Simulation summary

HSE06 gives Al on Ge's site next to S on Ge's site in diamond-cubic Ge (Fd-3m) (in its lowest form at each charge) (remark: a charge isn't stable at this strain) a change in formation energy at +2% biaxial strain in the (001) plane in the most favourable orientation (charge -1, Fermi level at the valence band top) of -268 meV.